{"compound": "α-cristobalite SiO2(101) with 4.9 single silanols per nm²", "system": "S atom (in Cl3HSW; bonded to H and W) of the adsorbed product of the step O-WCl4* + H2S → O-WCl3(SH)* + HCl (earlier: WCl5 binds at O-H and loses Cl as HCl), coverage 0.61 per nm²", "method": "r²SCAN on r²SCAN+rVV10 geometries", "remark": "the product may have lower forms", "Bader charge of S (ground state) [e]": -0.26, "Bader charge of S (with the core hole, counting its charge) [e]": -0.20, "adsorbate's gain of Bader electrons with the core hole (which overstates the charge transfer)": 0.16}